ordered Hf0.5Zr0.375Ti0.125 (#31), sodium replacing zirconium (Na_Zr) (site 1 of 2), substituted fraction x = 1/12 by PBEsol → electronic density of states near the Fermi level (within about 0.4 eV) 1.062 states/eV per atom
MgPSr3 (#221), antimony replacing phosphorus (Sb_P), substituted fraction x = 1/8 by r2SCAN → electronic density of states near the Fermi level (within about 0.4 eV) 0.816 states/eV per atom